DFT results

We ran r2SCAN+rVV10 on a surface Al atom (bonded to H and 3 N; 0.1 Å above the adsorbate-free surface's top heavy atom) beside reacted SiH4 (split into SiH3 (on N) and H (on Al)) on bare AlN(10-10) surface (surface coverage 1.08 nm⁻²) (remark: other products may be lower) and found that its Al–H bond length is 1.61 Å, its minimum bond distance r_min(Al–N) is 1.88 Å and its d_max(Al–N) is 1.96 Å.